When CoPtAl2 (P4/mmm, tetragonal) is calculated with LDA (remark: doubtful: it includes the strain energy of another functional's geometry), the E_mix (ref. CoAl and PtAl, both Pm-3m) is 12.34 meV atom⁻¹. When LaYAgZn (P4mm, tetragonal) is calculated with HSE06, the average DOS within approximately ±0.2 eV of the Fermi level is 0.640 states/eV per atom and the average v_F is 3.735 10⁵ m/s. We ran PBEsol on the neutral tantalum vacancy in TaIr3Al2 (P4/mmm, tetragonal) (supercell size: 24 atoms, reference: pure elements) and found that its formation enthalpy is 3.9 eV. We ran HSE06 on Bi substituting for Sn (12-fold site) in Pt5Sn2 (P4/mmm) (12.5% Bi) and found that its average DOS within approximately ±0.4 eV of the Fermi level is 0.188 states/eV per atom. We ran HSE06 on a neutral silicon-on-germanium antisite defect in Nb2Ni2GeSi (P4mm, tetragonal) (supercell size: 24 atoms, reference: pure elements) (remark: doubtful: it includes the strain energy of another functional's geometry) and found that its formation enthalpy is -0.6 eV. We ran r2SCAN on a lanthanum-for-yttrium substitution in a sheet of YI3 (substituted fraction x = 1/8) and found that its ΔE_sub is -0.4 eV. When ScRu2CoGa4(11-20) surface (R-3m, rhombohedral) (6.4 Å thick) is calculated with r²SCAN+rVV10, the work function is 4.5 eV. When a neutral O interstitial in Ga4P3As (Cc) (32-atom cell, from the pure elements) is calculated with r²SCAN+D3(BJ), the formation enthalpy is -1.4 eV.